Calculated properties

Within ωB97X-D3(BJ), gaseous BrF5⁺ (doublet, cation of: bromine pentafluoride) is found to have a shortest central atom–ligand distance d(Br–F) of 1.654 angstrom, a longest centre–ligand distance r_max(Br–F) of 1.712 angstrom, a smallest angle subtended at bromine by two bonded fluorine atoms of 90 ° and a largest F–Br–F bond angle of 177 °.